compound & symmetry & system & functional & remark & result \\
\hline
amorphous InGaZnO$_{4}$ (a-InGaZnO$_{4}$) & - & 96 O atoms, defect-free, quenched sample 5 & LAK on r2SCAN geometries & such values missed their lab check; a learned potential made the glass & mean size of the quadrupole coupling C_Q of ¹⁷O (over all) 3.32 MHz; mean size of the quadrupole coupling C_Q of ¹⁷O (over the 43 bonded to 3 metals) 4.41 MHz; mean size of the quadrupole coupling C_Q of ¹⁷O (over the 53 bonded to 4 metals) 2.43 MHz \\
zinc-blende BP & F-43m & Be on B's site, charge -1, no free-carrier scattering, 1e20 defects/cm³, 300 K, relaxation-time approximation & PBEsol (partly with r2SCAN force constants) + T-matrix and Boltzmann transport & the same calculation in r2SCAN missed its lab check on dopants that give free carriers & phonon frequency (below which 50% of the heat is carried) 4.5 THz; phonon mean free path (below which 50% of the heat is carried) 770 nm \\
adsorbate-free Si(001)-(2x1) & - & band of the Si-H stretch of SiH bonded to three Si (one mode per cell) at the reacting site after the step SiH4(g) → SiH3* + H* (at the two atoms of one dimer (bare Si and bare Si)), 2.4 nm² cell & DFT-PBEsol & not checked against measurements; the product may have lower forms & infrared intensity (per cell, field normal to the surface) 7.7 km/mol \\
hexagonal magnesium diboride & - & - & RPBE + Boltzmann transport & the same calculation in r2SCAN missed its lab check & phonon-limited resistivity at 373 K (along a) 10.5 μΩ cm; phonon-limited resistivity at 373 K (along c) 9.79 μΩ cm; phonon-limited resistivity at 373 K (averaged over directions) 10.3 μΩ cm \\
reaction Al(CH3CH(CH2)CH3)2(EtCp)* → Al(CH3CH(CH2)CH3)(EtCp)* + CH3CH(CH2)CH3* on Al/Ni-terminated NiAl(110) & - & - & r2SCAN+rVV10//rev-vdW-DF2 & this method puts whole depositions too far uphill & reaction energy (each species adsorbed separately) -0.43 eV \\
tetragonal (P42/nmc) HfO2 with Y on 6.25% of the cation sites, Ti on 3.12% of the cation sites and compensating vacancies on 1.56% of the O sites & - & stress-free, one quasi-random Hf29Y2TiO63 cell & r2SCAN+rVV10 & this method missed its lab check & energy relative to the polar Pca21 phase 24.8 meV per formula unit \\
bcc molybdenum & - & B in an interstitial position (B$_{i}$), in the lowest form on its migration path & DFT-r2SCAN & the same calculation in PBEsol missed its lab check & relaxation volume 9.8 Å³ \\
sapphire (aluminium oxide) & - & P on the Al site (P$_{Al}$), net spin 1 μB at charge -3 and 0 μB at charge -4 & HISS & one charge is never the lowest (negative U); an unsure charge correction; this method missed its lab check & transition level above valence band (-3/-4) 7.76 eV; transition level below conduction band (-3/-4) 1.69 eV \\
amorphous HfO2 with 6.7 OH per nm² & - & reaction OH* + FC6H4NH2 → C6H5FN* + H2O, 1.19 nm² cell, gas at 10 Pa & transition-state theory on HSE06-D3(BJ)//r2SCAN+rVV10 & not checked against measurements; one patch of a glass that a learned potential made & Arrhenius activation energy of desorption of the gaseous product (250 °C) 0.79 eV; log10 of the rate constant of desorption of the gaseous product in s⁻¹ (250 °C) 9.2 \\
low quartz (silicon dioxide) & - & defect pair of P on the Si site and As on the Si site (P$_{Si}$–As$_{Si}$), charge +1, spin 1/2, about C1 symmetry, nucleus: Si with 4 O at 1.60 to 1.64 Å, 3.19 Å from the atom with the most spin & DD-PBE0 on HSE06 geometries & this charge is never the stable one & net spin on the atom (in its Voronoi cell) 0.006 electrons \\
bare Ru(0001) surface & - & (cyclopentadienyl)tris(dimethylamido)hafnium adsorbed on a full inhibitor layer of 3-hexyne (bound by hexyne → C6H9* + ½ H2; 3.2 per nm²), less one molecule per cell,, 1.57 nm² cell, gas at 10 Pa & transition-state theory on optB88-vdW//r2SCAN+rVV10 & not checked against measurements; with estimated vibrations & log10 of the equilibrium fractional coverage by the intact molecule, ignoring reactions (250 °C) -7.2 \\
aqueous cleavage of the Si-O bond of SiF-O at a corner of the cage Si4O6, whose other corners bear H (a cluster model of SiO2) by H3PO4 & - & 3 further explicit waters, etchant at 1 mol/L, associative path & ωB97M-V/SMD//B3LYP-D4 & this method missed its lab check & Gibbs energy of the reactant complex relative to the separated reactants (25 °C) 29.3 kJ/mol; Gibbs energy of the first transition state relative to the separated reactants (Si-O forms, 25 °C) 35.2 kJ/mol; Gibbs energy of the first intermediate relative to the separated reactants (adduct, 25 °C) 25.7 kJ/mol; Gibbs energy of the second transition state relative to the separated reactants (Si-O forms, 25 °C) 36.3 kJ/mol; Gibbs energy of the second intermediate relative to the separated reactants (adduct, 25 °C) 11.6 kJ/mol; Gibbs energy of the third intermediate relative to the separated reactants (adduct, 25 °C) 21.8 kJ/mol \\
3C-SiC & F-43m & Ga on C's site, with the pure elements as reservoirs & rev-vdW-DF2 with HSE06 band edges & not converged with the cell's size; not checked against measurements & formation energy with Fermi level in mid gap 6.26 eV; most stable charge with Fermi level in mid gap 1 e \\
free-standing rock-salt (Fm-3m) MgO(100) slab with 8 cation layers & - & 2×2 cell, with 1 H2O taken up on each face per 35 Å² cell & one-shot HSE06 on r2SCAN+rVV10 orbitals and geometries & not checked against measurements; sensitive to the arrangement of H; the k-mesh can miss a band edge & electron affinity (from the bulk band edge, mean of both faces) -0.27 eV \\
free pair of neutral boron and iron atoms & - & lowest electronic state found, relative to the separate atoms & scalar-relativistic ωB97M-V & not checked against measurements & interaction energy (0.35 Å apart) 757.9 eV; interaction energy (0.4 Å apart) 540.7 eV; interaction energy (0.45 Å apart) 396.3 eV; interaction energy (0.5 Å apart) 293.2 eV; interaction energy (0.6 Å apart) 159.6 eV; interaction energy (0.7 Å apart) 87.35 eV \\
scandium trialuminide (Al$_{3}$Sc) & No. 221 & vacancy-assisted Ni migration, on Al's site, paired with a vacancy of Al & optB86b-vdW on r2SCAN geometries & not checked against measurements & solute-vacancy binding energy (positive if they attract) -0.12 eV \\
pristine W(110) & - & ordered monolayer of the phosphonic acid C12H24F3O3P (R-PO(OH)2 → RPO3H* + ½ H2, R = 12,12,12-trifluorododecyl), 3.54 molecules per nm², 1 per cell & rev-vdW-DF2 & this kind of calculation missed its lab check & monolayer thickness (from the uncoated surface's top atom to the molecules', not counting H) 14.5 Å \\
cobalt disilicide (CoSi$_{2}$) & No. 225 & isolated 0.38 nm thick (110) slab, 2 atomic layers & PBEsol on rescaled r2SCAN geometries & not checked against measurements & excess energy over the bulk crystal (0 K) 0.777 eV/atom; excess energy per nominal surface area (0 K) 1.87 J/m² \\
an extra Al atom in amorphous Na2Si2O5 & - & Fermi level at mid-gap & PBEsol on r2SCAN geometries & not checked against measurements; a learned potential made the glass & most stable charge state 3 e \\
gas-phase reaction Mo(OtBu)6 → Mo(OtBu)5 + OtBu & - & - & a collision-limit estimate on ωB97M-V//PBE0-D3(BJ) & not checked against measurements & log10 of an upper bound on the high-pressure rate constant in s⁻¹ (200 °C) 1.3; log10 of an upper bound on the high-pressure rate constant in s⁻¹ (300 °C) 4.8; log10 of an upper bound on the high-pressure rate constant in s⁻¹ (400 °C) 7.2 \\
Ca adatom on free-standing 1L 1H-WSe$_{2}$ with one V_W point defect & - & - & r2SCAN+rVV10 & not checked against measurements; a trap on the path costs more to leave; from below, a trap on the path costs more to leave; assumes that the spin changes freely; leaving the opening costs more & barrier to pass through the sheet from where it lands (from above) 0.54 eV; barrier to pass through the sheet from where it lands (from below) 0.54 eV \\
amorphous SiO$_{2}$ with an orthorhombic Hf$_{0.5}$Zr$_{0.5}$O$_{2}$(100) overlayer & - & O atom (bonded to 2 Hf at 2.02 to 2.37 Å and 1 Zr at 2.05 Å; 4.2 Å from the defect's centre; 2.9 Å into the orthorhombic Hf0.5Zr0.5O2 from the interface) at interstitial H (charge -1; 4.1 Å into the orthorhombic Hf0.5Zr0.5O2 from the interface) in a stack & HSE06 ΔSCF & atoms' shifts narrowly missed their lab check; one small model of the interface; the alloy is an ordered stand-in & core-level O 1s binding-energy shift (relative to the mean line inside the orthorhombic Hf0.5Zr0.5O2 without the defect) -0.73 eV \\
unimolecular decomposition of the free RuCl2Br2 cation to Cl + RuClBr2⁺ & - & - & ωB97M-V//ωB97X-D3(BJ) & not checked against measurements; a ground state's spin is unsure & dissociation energy at 0 K 2.35 eV \\
gas-phase abstraction Ru(CH3)Cp(CO)2 + H → Ru(CH2)Cp(CO)2 + H2 & - & - & PBE0-D3(BJ)//ωB97X-D3(BJ) & the same calculation in ωB97M-V missed its lab check on transition metals' reaction enthalpies & reaction enthalpy at 298 K -12.6 kJ/mol \\
aluminium nitride (AlN) & No. 186 & wurtzite structure, under a constant hydrostatic pressure of 8 GPa, in tension along [0001], other stresses relaxed, stress and strain counted from the hydrostatic state & DFT-r2SCAN & not checked against measurements & ideal tensile strength (first peak of the true stress) 52.8 GPa; engineering tensile strain at the peak stress 17.5 % \\
Pca2₁ HfO$_{2}$ with 37.5% Ce on the cation sites & - & stress-free, one quasi-random Hf20Ce12O64 cell, uniform polarization reversal through the tetragonal structure & DFT-r2SCAN & the same calculation in r2SCAN+rVV10 missed its lab check; the polar phase is strongly distorted; real films switch at far lower fields & intrinsic coercive field from the path's steepest slope (forward) 3.6 MV/cm; intrinsic coercive field from the path's steepest slope (backward) 4.2 MV/cm \\
Si dangling bond (backed by three C) with added SH near the interface of SiO2 on the polar faces of 4H-SiC & - & 0.8 Å into the 4H-SiC from interface 1, the Si face, (0001), of 4H-SiC against SiO2 & HISS & one site in one model; the site was built around H, so may be tight; a lower structure may be missing; not checked against measurements & binding energy (positive if bound) relative to a free SH radical (charge +1 before and after) 0.21 eV; binding energy (positive if bound) relative to a free SH radical (Fermi level at the VBM of 4H-SiC) 0.21 eV \\
amorphous phase of In-Ga-Zn-O with 10:1:1 cation stoichiometry & - & In atom (with a share of the trapped electrons; neighbours O at 2.13, 2.13 and 2.14 Å; nearest metal Zn at 2.92 Å; 2.63 Å from the defect) at an O vacancy holding one H (charge -1; as H on metal; the missing O was bonded to 4 In; nearest metals In at 2.2 Å, In at 2.4 Å, In at 2.5 Å, In at 2.6 Å and In at 2.6 Å) & LAK on r2SCAN geometries & such values missed their lab check, which had only other elements; a learned potential made the glass; it may ionize in a larger cell; metals trap two of the electrons, and in HSE06 such forms are almost never as stable as charge +1 & quadrupole coupling C_Q of ¹¹⁵In -174 MHz; field-gradient asymmetry η 0.34 \\
cubic Y2O3 & Ia-3 & interstitial Cu & DD-RSH-CAM & a lower state may be missing; the guest may have taken a host atom's site; the carriers may be the host's own; a further charge may be stable; this method missed its lab check & lowest stable charge -1 e \\
hydrogenated amorphous SiCN with 21 atomic percent hydrogen (simulated as Si$_{46}$N$_{32}$C$_{26}$H$_{28}$) & - & reaction Si-H + HF → Si-F + H2 of one molecule with one Si-H bond, at one 1.48 Å bond picked for a low product, with the attacked Si bonded to 1 H and 3 N, and the leaving H to 1 Si & r2SCAN on r2SCAN+rVV10 geometries & not checked against measurements; the glass is a bond-switching model; this glass's gap and easiest reactions may be those of defects & energy of the molecule beside the bond before it reacts (relative to the free gas and the empty glass) -0.33 eV \\
C11b WSi$_{2}$(110)/C11b WSi$_{2}$(110) interface containing 7.1 × 10¹⁴ C atoms/cm² & - & listed from the bottom up, close-packed rows parallel & LAK + Landauer transport & the same calculation in r2SCAN missed its lab check on sharp joins of pure metals; an idealized interface; sensitive to the cell, as the crystal has few channels; a lower structure may exist & specific resistance 7.27 fΩ m²; mean electron reflection probability 48.4 %; Landauer conductance per area 0.06658 ×10¹⁵ S/m² \\
the gas-phase reaction Co(EtCp)2 → Co + [CH3][CH2][C]1[CH][CH][CH][CH]1[CH]1[CH][CH][CH][C]1[CH2][CH3] & - & - & transition-state theory on ωB97M(2)//PBE0-D3(BJ) with Lindemann falloff & the same calculation in ωB97M-V missed its lab check on main-group rates; the saddle lies below the separated products; far from the other functionals; a ground state's spin is unsure; a bond opens before this saddle, over an unknown barrier; the products need a change of spin & log10 of an upper bound on the rate constant in s⁻¹ (300 °C, in 100 Pa of N2) -32.3 \\